transition-state theory on HSE06-D3(BJ)//r²SCAN+rVV10 predicts that the reaction O-H* + (O)2GaEt* → (O)3Ga* + C2H6 (later ligand exchange; following O-H* + GaEt3 → O-GaEt2* + C2H6 and then O-H* + O-GaEt2* → (O)2GaEt* + C2H6; the grafted Ga is bonded to two O of the surface) on amorphous SiO2 with 4.1×10¹⁴ OH/cm² (1.45 nm² simulation cell) (remark: r2SCAN+rVV10 missed its lab check on barriers; may be largely strain; one patch of a glass that a learned potential made) has a lg(k/s⁻¹) at 100 °C of -12.1, a lg(k/s⁻¹) at 200 °C of -7.0, a lg(k/s⁻¹) at 300 °C of -3.6 and a lg(k/s⁻¹) at 400 °C of -1.2.
r²SCAN predicts that an H atom (neighbours Zn at 1.75 Å (which has 3 O), In at 2.01 Å (4 O); nearest O at 2.70 and 2.78 Å) at an O vacancy holding one H (charge +1; as H on metal; the missing O was bonded to 1 In and 2 Zn; nearest metals Zn at 2.0 Å, In at 2.1 Å, Zn at 2.3 Å, Ga at 2.8 Å and Ga at 3.0 Å) in amorphous InGaZnO4 (a-InGaZnO4) (remark: such values missed their lab check, which had only other elements; a learned potential made the glass) has an electric quadrupole coupling constant C_Q of the ²H nucleus of 0.049 MHz and an asymmetry η_Q of the quadrupole coupling tensor of 0.16.